- NbW (Pm-3m, cubic): PET-MAD-S 1.6 (machine-learned potential) average volume per atom 17.0 Å³/atom